compound	space group	system	theory	γ_surf [J m-2]
SrCaYBiO6	P-1	(110) surface	r2SCAN	1.18
Co₃Al₂Si(111) surface	P4/mmm	-	r2SCAN	2.30
CeNiAl(202̄1) surface	P6̄2m	no spin	r2SCAN	1.47
Ca₃Zn₂Ga(010) surface	C2/c	-	r2SCAN	0.52
Na₂Pb₃Br₈(022̄1) surface	R3̄m	-	r²SCAN+rVV10	0.26
Ta2N	P42/mnm	(310) surface	r2SCAN	2.59
scheelite SrWO₄(001) surface	-	-	r2SCAN	0.54
η-Nb₃Cr₃C(111) surface	-	no spin	r2SCAN	2.80